Cl/Si(100)-(2×1) with Cl-Si-Si-Cl dimers, etch step (*O)2(*SiCl)SiCl + Cl2(g) → (*O)2SiCl2 + *SiCl2 (Cl2 breaking the Si-Si dimer bond; O inserted in two of its back bonds), 1.18 nm² supercell
functional: r2SCAN+rVV10
μ_⊥(TS) − μ_⊥(initial surface) per cell, positive toward the vacuum: -0.03 e Å
shift in the cell's outward dipole moment in the adsorbed-product state, referenced to the surface before the step: 0.09 e Å

H-covered Si(001)-2×1, strained by −3.0% in its plane, neutral Bi atom on Si's site, 2.22 nm² cell
functional: r2SCAN+rVV10
remark: the dopant has lost some of that site's bonds
change in the cell's outward dipole (with Bi in the top atomic layer, from the slab with Bi in the ninth atomic layer): 0.12 e Å

clean (110) facet of GaAs, etch step (*AsH)(*F)GaF2 → the surface without it + GaF3(g) (GaF3 leaving; once the site has reacted with 3 HF), 1.35 nm² supercell
functional: r2SCAN+rVV10
shift in the out-of-plane dipole per cell relative to the pre-step surface (positive toward vacuum, after reaction and loss of any volatile product): 0.60 e Å

bare α-Al2O3(1-102), etch step *OH + *OH → *O + H2O(g) (H2O forming from OH and a neighbouring OH; once the site has reacted with 2 HBr), 1.22 nm² cell
functional: r2SCAN+rVV10
μ_⊥(TS) − μ_⊥(initial surface) per cell, positive toward the vacuum: -0.12 e Å
top of the slab's occupied states relative to vacuum at the end of the step, with any evolved gas removed: -6.54 eV
vacuum-referenced energy of the slab's lowest unoccupied state after reaction and desorption of any volatile product: -2.69 eV
shift in the out-of-plane dipole per cell relative to the pre-step surface (positive toward vacuum, after reaction and loss of any volatile product): 0.03 e Å

(2×1) Si₀.₅Ge₀.₅(100) with one hydrogen atom chemisorbed on each atom of the surface dimers, etch step (*Si)2(*SiH)Ge(OH) + H2O(g) + H2O(g) → (*Si)2Ge(OH)2 + *SiH2 + H2O(g) (H2O breaking the Ge-Si dimer bond, with a second H2O as the proton's relay), central Ge with r(Ge–O) = 1.81 Å and r(Ge–Si) = 2.40, 2.41, 2.46 Å before reaction, scissile bond 2.46 Å, A_cell = 1.22 nm²
functional: r2SCAN+rVV10
remark: one random arrangement of the alloy
shift in the out-of-plane dipole per cell relative to the pre-step surface (positive toward vacuum, after reaction and loss of any volatile product): 0.11 e Å

clean (110) facet of In₀.₅Ga₀.₅As, etch step *AsH + HCl(g) → Cl (on 1 In) + *AsH-H (HCl splitting its H-Cl bond; once the site has reacted with 1 HCl), 1.46 nm² supercell
functional: r2SCAN+rVV10
remark: the alloy is an ordered stand-in
μ_⊥(TS) − μ_⊥(initial surface) per cell, positive toward the vacuum: -0.13 e Å
shift in the cell's outward dipole moment in the adsorbed-product state, referenced to the surface before the step: -0.23 e Å

H-terminated 4H-SiC(112̄0), neutral P atom on C's site, 1.07 nm² surface cell
functional: r2SCAN+rVV10
change in the cell's outward dipole (with P in the top atomic layer, from the slab with P in the fifth atomic layer): -0.11 e Å
change in the cell's outward dipole (with P in the second atomic layer, from the slab with P in the fifth atomic layer): -0.21 e Å
change in the cell's outward dipole (with P in the third atomic layer, from the slab with P in the fifth atomic layer): 0.03 e Å
change in the cell's outward dipole (with P in the fourth atomic layer, from the slab with P in the fifth atomic layer): 0.01 e Å
change in the cell's outward dipole (with P in the top atomic layer, without that site's H, from the slab with P in the fifth atomic layer): -0.10 e Å

(101̄0) surface of AlN with one OH bonded to each outermost aluminum atom and one H to each outermost nitrogen atom, etch step *Al + *NH + HCl(g) + H2O(g) → *Al-Cl + *NH-H + H2O(g) (HCl splitting its H-Cl bond over Al and NH, with H2O as the proton's relay), 0.93 nm² supercell
functional: r2SCAN+rVV10
remark: the saddle covers only a later part of the step; the surface is metastable, as it has a lower form
μ_⊥(TS) − μ_⊥(initial surface) per cell, positive toward the vacuum: -0.15 e Å

dried amorphous SiO2, with strained, exposed Si and 1.4 free OH per nm², reaction O-H* + Si2Cl6 → O-Si(SiCl3)Cl2* + HCl (first ligand exchange; SiCl3 = trichlorosilyl), 1.45 nm² surface cell
functional: r2SCAN+rVV10
remark: one patch of a glass that a learned potential made
difference in surface-normal dipole per cell, reacted surface without any gaseous product minus the step's starting surface (positive towards the vacuum): 0.06 e Å

H/Ge(100)-(2×1) with H-Ge-Ge-H dimers, etch step (*Ge)2(*GeH)Ge• + CF4(g) → (*Ge)2(*GeH)GeF + CF3(g) (the dangling bond taking F from CF4), 1.28 nm² supercell
functional: r2SCAN+rVV10
μ_⊥(TS) − μ_⊥(initial surface) per cell, positive toward the vacuum: 0.03 e Å
Hirshfeld atomic charge q(Ge) of the reacting atom at the TS: 0.11 e
Hirshfeld atomic charge q(C) of the reacting atom at the TS: 0.32 e
Hirshfeld atomic charge q(F) of the reacting atom at the TS: -0.20 e
shift in the out-of-plane dipole per cell relative to the pre-step surface (positive toward vacuum, after reaction and loss of any volatile product): -0.20 e Å

clean (101̄0) facet of GaN, etch step (*N)2(*NH)GaF → the surface without it + GaF(g) (GaF leaving; once the site has reacted with 1 HF), 0.99 nm² supercell
functional: r2SCAN+rVV10
remark: it's only for a move to another site; the saddle may be that of another motion
μ_⊥(TS) − μ_⊥(initial surface) per cell, positive toward the vacuum: 0.25 e Å

hydroxylated m-HfO₂(1̄11) with 2.3 terminal and 2.3 bridging OH per nm², reaction O-H* + GeI4 → O-GeI3* + HI (first ligand exchange), 1.31 nm² surface cell
functional: r2SCAN+rVV10
difference in surface-normal dipole per cell, reacted surface without any gaseous product minus the step's starting surface (positive towards the vacuum): 0.03 e Å

monoclinic ZrO₂(1̄11), bare, reaction AlMe2(OiPr) → AlMe(OiPr)* + Me* (dissociative adsorption), 1.33 nm² surface cell
functional: r2SCAN+rVV10
Δμ⊥ of the cell (outward), products adsorbed relative to the surface before the step: 0.01 e Å

(0001)-oriented beta-Si₃N₄ with surface concentrations of 6.0 NH₂/nm2 and 6.0 NH/nm2, reaction N-SiH(NH2)(NMe2)* + NH3 → N-SiH(NH2)2* + HNMe2 (co-reactant's ligand exchange; following N-H* + SiH(NMe2)3 → N-SiH(NMe2)2* + HNMe2 and then N-SiH(NMe2)2* + NH3 → N-SiH(NH2)(NMe2)* + HNMe2; the grafted Si is bonded to one NH of the surface), 1.50 nm² surface cell
functional: r2SCAN+rVV10
difference in surface-normal dipole per cell, reacted surface without any gaseous product minus the step's starting surface (positive towards the vacuum): 0.20 e Å

clean (110) facet of InP, etch step *PH + HCl(g) → Cl (on 1 In) + *PH-H (HCl splitting its H-Cl bond; once the site has reacted with 1 HCl), 1.47 nm² supercell
functional: r2SCAN+rVV10
μ_⊥(TS) − μ_⊥(initial surface) per cell, positive toward the vacuum: -0.13 e Å
shift in the cell's outward dipole moment in the adsorbed-product state, referenced to the surface before the step: -0.22 e Å